DFT results

formula  space group  case  theory  remark  result
ScNi2Ge3  I4/mmm  -  HISS  -  density of electronic states g(E) within roughly 0.4 eV on either side of the Fermi level 0.349 states/eV per atom
Cd5Zn2S6Se  R3m  -  r²SCAN+D3(BJ)  -  calculated width of the largest electronic gap close to E_F 1.630 eV; calculated HOMO-LUMO energy gap ΔE_HL 1.630 eV
Ti₈In  I4/mmm, No. 139  (001) surface plane, t_film = 7.8 Å  r2SCAN  -  mean nearest-neighbor separation 2.756 Å; film thickness measured between the outermost atomic centers 6.276 Å; shortest interatomic distance 2.693 Å
InGaWO₆  P4̄2₁m, No. 113  (100) surface plane, t_film = 4.7 Å  HSE06  -  calculated lowest direct band-gap energy E_dir 3.809 eV
Nb₅Pd₂  I4/mmm, No. 139  -  MS-PBEl  doubtful: it includes the strain energy of another functional's geometry  ΔH_f -0.21 eV atom⁻¹
LaScPt₂Zn  I4̄m2, No. 119  (100) surface plane, t_film = 4.1 Å  MS-B86bl  doubtful: it includes the strain energy of another functional's geometry  γ_surf 1.15 J m-2
AgInSn  P2/m, No. 10  In_Sn (q = 0), supercell of 24 atoms  r2SCAN  -  mean outward NN displacement Δr around the defect -0.012 Å; maximum host-atom displacement Δr_max 0.045 Å
Pt₇Ag  Fm3̄m, No. 225  Pt_Ag (q = 0), 32-atom simulation cell, Ag-rich chemical potentials  HSE06  doubtful: it includes the strain energy of another functional's geometry  E_form 0.54 eV
NbW3  Fm-3m  (110) surface, 4.5 Å film  r2SCAN  -  density of electronic states g(E) within roughly 0.2 eV on either side of the Fermi level 0.946 states/eV per atom
stannite-type copper zinc tin sulfide  -  Pt_Cu, on 1 of 10 sublattice sites  r2SCAN  -  calculated HOMO-LUMO energy gap ΔE_HL 0.000 eV
MgPb₃S₃Se  Cm, No. 8  (010) surface plane, t_film = 6.1 Å  HSE06  -  calculated lowest direct band-gap energy E_dir 1.198 eV
YScN₂  I4₁/amd, No. 141  (110) surface plane, t_film = 9.9 Å  LDA  doubtful: it includes the strain energy of another functional's geometry  γ_surf 2.38 J m-2
ordered In₀.₆Al₀.₄P₀.₂Sb₀.₈  Cm, No. 8  (010) surface plane, t_film = 8.8 Å  HSE06  -  E_vac − E_VBM 5.16 eV
AgTlI2  I4/mcm  (100) surface, 4.1 Å film  sX-LDA  -  electron affinity χ 3.65 eV
TaZn₈  I4/mmm, No. 139  (110) surface plane, t_film = 11.6 Å  HSE06  doubtful: it includes the strain energy of another functional's geometry  γ_surf 0.87 J m-2
Ti₂AlN  R3m, No. 160  -  MS-B86bl  -  density of electronic states g(E) within roughly 0.4 eV on either side of the Fermi level 0.427 states/eV per atom